DFT results

## monoclinic Ba$_{2}$Cu$_{2}$BiS$_{5}$ (space group C2/m, monoclinic)
PBEsol results
K$_{0}$: 56 GPa

## Pb2HfNbO6 (space group Fm-3m)
PBEsol results
K$_{0}$: 188 GPa

## monoclinic Fr$_{3}$Y$_{2}$LuS$_{6}$ (space group C2/m, monoclinic)
r2SCAN results
K$_{0}$: 46 GPa

## monoclinic Ta$_{3}$Nb$_{2}$W$_{5}$ (space group P2/m, monoclinic)
PBEsol results
K$_{0}$: 257 GPa

## triclinic Mg$_{2}$Zn$_{3}$S$_{2}$O$_{3}$ (space group P1, triclinic)
MACE-MPA-0+D3(BJ) (machine-learned potential) results
K$_{0}$: 88 GPa

## orthorhombic Cu$_{2}$TaNb$_{3}$Sb$_{6}$ (space group Fmm2, orthorhombic)
PET-OMAD-S (machine-learned potential) results
K$_{0}$: 128 GPa

## monoclinic Ba$_{5}$SrO$_{6}$ (space group C2/m, monoclinic)
SevenNet-0 (machine-learned potential) results
K$_{0}$: 67 GPa

## tetragonal MnFeAl (space group P4/nmm, tetragonal)
PET-OMat-S (machine-learned potential) results
K$_{0}$: 165 GPa

## tetragonal CrNi$_{4}$ (space group I4/m, tetragonal)
MACE-MPA-0 (machine-learned potential) results
K$_{0}$: 205 GPa

## monoclinic BaCu$_{2}$Si (space group C2/m, monoclinic)
SevenNet-l3i5 (machine-learned potential) results
K$_{0}$: 59 GPa

## hexagonal Sc$_{6}$IrSb$_{2}$ (space group P-62m, hexagonal)
PBEsol results
K$_{0}$: 85 GPa

## tetragonal ZrAuGe$_{2}$ (space group P4/nmm, tetragonal)
PET-OMAD-S (machine-learned potential) results
K$_{0}$: 123 GPa

## Au2CuSn3 (space group Cmcm)
PBEsol results
K$_{0}$: 90 GPa

## tetragonal CsRu$_{2}$As$_{2}$ (space group I4/mmm, tetragonal)
r2SCAN results
K$_{0}$: 43 GPa

## rhombohedral Ca$_{4}$NiO$_{6}$ (space group R-3c, rhombohedral)
PBEsol results
K$_{0}$: 122 GPa

## cubic LiPtSn (space group F-43m, cubic)
PBEsol results
K$_{0}$: 89 GPa